With PBE, we obtain for monoclinic WTaSi$_{4}$ (space group #12) (-1.5% uniaxial deformation along [100]) a first-shell Si bond distance (max.) of 2.714 angstrom and a mean transverse strain ε$_{trans}$ of 0.293 %.